Calculated properties

With PBEsol, we obtain for O8Si3Zr(0 1 0) (Cmmm) (9.5 Å thick film) a surface energy per unit area of 1.1 J m-2.
Calculations on the (001) surface of ZnP2O6 (C2/c) (4.7 Å film) with PBE yield a surface energy per unit area of 0.8 J m-2.
Calculations on anti-Ruddlesden–Popper Bi2Ca4O(1 0 0) (9.4 Å thick film) with LDA (remark: doubtful: it includes the strain energy of another functional's geometry) yield a surface energy per unit area of 1.0 J m-2.
Calculations on a (11-20)-oriented surface of Y2O2Se (yttrium oxyselenide) (P-3m1) (7.7 Å thick film) with LDA (remark: doubtful: it includes the strain energy of another functional's geometry) yield a surface energy per unit area of 1.3 J m-2.
Calculations on the (110) surface of chalcopyrite CuInS2 (I-42d) (5.8 Å film) with PBE (remark: doubtful: it includes the strain energy of another functional's geometry) yield a surface energy per unit area of 0.4 J m-2.
With PBE, we obtain for the (11-20) surface of Pb5S4Se (R-3m) (6.3 Å film) (remark: doubtful: it includes the strain energy of another functional's geometry) a surface energy per unit area of 0.6 J m-2.
With SevenNet-l3i5+D3(BJ) (machine-learned potential), we obtain for AuO2Rb(1 0 0) (Cmcm) (4.7 Å thick film) a surface energy per unit area of 0.3 J m-2.
Calculations on As5Ga2In3(1 0 0) (I-4m2) (8.5 Å thick film) with LDA (remark: doubtful: it includes the strain energy of another functional's geometry) yield a surface energy per unit area of 0.7 J m-2.
Calculations on hexagonal cadmium telluride(11-20) (9.3 Å thick film) with PBE yield a surface energy per unit area of 0.2 J m-2.
With PBE, we obtain for L12 MnPt3(1 1 1) (6.7 Å thick film) (remark: doubtful: it includes the strain energy of another functional's geometry) a surface energy per unit area of 1.6 J m-2.
Calculations on the (010) surface of CoNiSi2 (Pmc21) (5.8 Å film) with PBEsol yield a surface energy per unit area of 3.3 J m-2.
Calculations on Al3As2Y2(0 0 1) (C2/m) (14.0 Å thick film) with PBEsol yield a surface energy per unit area of 0.7 J m-2.